{"compound": "Ru", "space_group": "P63/mmc", "system": "Al-P pair (Al on Ru's site and P on Ru's site), 96-site supercell", "method": "PBEsol on rescaled r2SCAN geometries", "remark": "not checked against measurements; the interaction reaches far, so further shells and periodic images may matter; only an order of magnitude, with no vibrational entropy", "log10 of the equilibrium pairing constant (the pairs' concentration over the product of the lone atoms', all per host atom, in dilute solution at 100 °C)": 2.9, "log10 of the equilibrium pairing constant (the pairs' concentration over the product of the lone atoms', all per host atom, in dilute solution at 400 °C)": 2.2}